Computed values

r2SCAN+rVV10 predicts that a C atom (in C4F5; bonded to F and 2 C, and to Ga of the surface) of reacted hexafluorobutadiene (split into F (on Ga) and C4F5 (on Ga and O)) on bare β-Ga2O3(010) (coverage 0.73 per nm²) (remark: the surface is metastable, as it has a lower form; other products may be lower) has a C–F bond length of 1.36 Å, a shortest C–C bond length of 1.49 Å, a d_max(C–C) of 1.59 Å, a bond length between adsorbate C and surface Ga of 2.05 Å and a perpendicular height above the outermost heavy atom of the adsorbate-free substrate of 1.7 Å.